Computed values

With HSE06, we obtain for the B-Mg pair (B_Si–Mg_Si) in 4H-SiC (remark: B_Si–Mg_Si can rearrange into a lower defect; shallow levels aren't counted) a highest stable charge of 1 e and a lowest stable charge of -3 e.